Nb₂PdS₆ in C2/m, no. 12, neutral interstitial hydrogen (Hᵢ), supercell of 27 atoms | rVV10 | density of states within about 0.4 eV of the Fermi level 0.195 states/eV per atom
Sn₃ZnRh₄Sr₂ in C222, no. 21, antimony at the tin position (SbSn) (5-fold site), 1/9 substitution | DFT-r2SCAN | density of states within about 0.4 eV of the Fermi level 0.469 states/eV per atom
Mn₄NbZr in F4̄3m, no. 216, chromium at the niobium position (CrNb), 1/4 substitution | DFT-PBEsol | density of states within about 0.4 eV of the Fermi level 1.393 states/eV per atom | spin polarisation near the Fermi level 12.18 % | net spin moment of the cell 11.04 μB | largest spin moment on one atom 1.923 μB
Zn₃Cu₁₃ in P6̄m2, no. 187, magnesium at the zinc position (MgZn) (site 2 of 2), 1/9 substitution | r2SCAN+SOC | density of states within about 0.4 eV of the Fermi level 0.275 states/eV per atom
NiZr₄P in P4/mcc, no. 124 | DFT (LDA) | density of states within about 0.4 eV of the Fermi level 0.965 states/eV per atom
Al₃RhHf₂ in R3̄m, no. 166, neutral aluminum-on-rhodium antisite (AlRh), supercell of 24 atoms | DFT-HSE06 | density of states within about 0.4 eV of the Fermi level 0.522 states/eV per atom
Al₅PdZr in P4/mmm, no. 123 | DFT-HSE06 | density of states within about 0.4 eV of the Fermi level 0.317 states/eV per atom
RhNb₅Ta₂ in I4/mmm, no. 139, neutral tantalum-site vacancy (VTa), supercell of 32 atoms | DFT-r2SCAN | density of states within about 0.4 eV of the Fermi level 0.879 states/eV per atom
InIr₂Sc in Fm3̄m, no. 225, magnesium at the indium position (MgIn), 1/8 substitution | HSE12s | density of states within about 0.4 eV of the Fermi level 0.103 states/eV per atom
Hf₃GeCN in P3̄m1, no. 164, oxygen at the nitrogen position (ON), 25% O-doped | DFT-r2SCAN | density of states within about 0.4 eV of the Fermi level 0.311 states/eV per atom
YZrN2 in R-3m, Hf substituting for Zr, 1 in 7 | DFT-PBEsol | density of states within about 0.4 eV of the Fermi level 0.218 states/eV per atom
Sr₅Ge₂Sb in Fmmm, no. 69, neutral strontium-site vacancy (VSr) (9-fold site), supercell of 32 atoms | r2SCAN+SOC | density of states within about 0.4 eV of the Fermi level 0.307 states/eV per atom
InNiCoSb in Pmma, no. 51, neutral indium-site vacancy (VIn), supercell of 32 atoms | HISS | density of states within about 0.4 eV of the Fermi level 0.333 states/eV per atom | spin polarisation near the Fermi level -6.56 % | net spin moment of the cell 15.17 μB | largest spin moment on one atom 1.810 μB
IrTiGe in Pnma, no. 62, neutral iridium-site vacancy (VIr), supercell of 24 atoms | DFT-r2SCAN | density of states within about 0.4 eV of the Fermi level 0.624 states/eV per atom
BaBi4O6Cl2 in I4/mmm | rVV10 | density of states within about 0.4 eV of the Fermi level 0.191 states/eV per atom
2H-NbS₂, bismuth at the sulfur position (BiS), 1/16 substitution | vdW-DF-cx (remark: doubtful: the cells may differ in a second way, such as a distortion that only some of them made, so their differences needn't come from the stated change) | density of states within about 0.4 eV of the Fermi level 0.656 states/eV per atom